DFT results

crystal & system & theory & remark & result \\
\hline
Zn adatom at a close-packed W(110) step & - & PBEsol & - & energy change for attachment to the step from the lower terrace, relative to the terrace site -0.575 eV \\
AlN & defect pair of the N self-interstitial and a Ge-for-Al substitution, charge -1, spin 1/2, about Cs symmetry, nucleus: N with 4 Al at 1.87 to 1.90 Å, 3.24 Å from the atom with the most spin & HSE06 & this charge is never the stable one & Np↑ − Np↓ in the atom's PAW sphere 0.012 electrons \\